ScGeSe₃ (space group No. 36); r²SCAN+rVV10 (remark: has imaginary modes); most negative vibrational frequency of the lattice -11 cm⁻¹; highest phonon frequency ω_max 285 cm⁻¹